{"formula": "orthorhombic AlMoO8Sr4", "sg": "Cmmm, orthorhombic", "case": "neutral vacancy on the O sublattice (next to 1 Mo), 28-atom simulation cell", "xc": "r2SCAN meta-GGA", "density of states within about 0.4 eV of the Fermi level [states/eV per atom]": 0.167, "spin polarisation near the Fermi level [%]": 96.63, "net spin moment of the cell [μB]": 4}
{"formula": "cubic TaW", "sg": "Fd-3m, cubic", "case": "(110) surface plane, 9.1 Å thick film", "xc": "r2SCAN+SOC", "work function [eV]": 4.83}
{"formula": "MgFeNi2C", "sg": "P4/mmm", "xc": "SevenNet-l3i5 (machine-learned potential)", "shear modulus (Hill average) [GPa]": 57.39, "Young's modulus (Hill average) [GPa]": 152.6, "elastic constant C11 [GPa]": 271.1, "elastic constant C12 [GPa]": 57.39, "elastic constant C13 [GPa]": 88.55, "elastic constant C33 [GPa]": 352.0}
{"formula": "trigonal Co2Ir2Ru", "sg": "P-3m1, trigonal", "case": "(10-10) surface plane, 9.2 Å thick film", "xc": "mBEEF", "work function [eV]": 4.81}